{"formula": "InAl2", "sg": "No. 166", "xc": "GGA-PBEsol", "elastic tensor component C33 [GPa]": 71.84, "elastic tensor component C44 [GPa]": 10.48, "intraband plasma frequency ωp (isotropic average) [eV]": 8.124, "Drude ħω_p (ab-plane component) [eV]": 7.217, "ħω_p,c [eV]": 9.687, "⟨ρλ⟩ (orientational average) [10⁻¹⁶ Ω m²]": 9.482}
{"formula": "W4PdSi5", "sg": "No. 123", "xc": "GGA-PBEsol", "elastic tensor component C33 [GPa]": 323.1, "elastic tensor component C44 [GPa]": 28.35, "Poisson's ratio from the Hill-averaged bulk and shear moduli": 0.407, "vL (polycrystal) [km/s]": 4.948, "isotropic aggregate VS [km/s]": 1.960, "elastic Debye temperature θD [K]": 275.1}